Simulation summary

crystal & case & theory & remark & result \\
\hline
InGaZnO$_4$ quenched into the amorphous state at 3 K ps⁻¹ & O atom (bonded to 1 In, 2 Ga and 1 Zn; 3.74 Å from the defect) at an O vacancy holding one H (charge -1; as H on metal; the missing O was bonded to 3 In; nearest metals In at 1.6 Å, In at 2.1 Å, In at 2.2 Å, Ga at 2.9 Å and Ga at 3.5 Å) & r²SCAN & such values missed their lab check; a learned potential made the glass; metals trap two of the electrons, and in HSE06 such forms are almost never as stable as charge +1 & quadrupole coupling C_Q of ¹⁷O -2.16 MHz; field-gradient asymmetry η 0.47 \\
alpha-quartz SiO$_2$ & silicon-site vacancy, net magnetization 0 μB (q = 0), 1 μB (q = -1), metastable geometry for q = -1 & r²SCAN & one charge is never the lowest (negative U) & mass-weighted displacement ΔQ between the charge states (0/-1) 7.43 amu^½ Å; largest displacement of an atom between the charge states (0/-1) 1.25 Å \\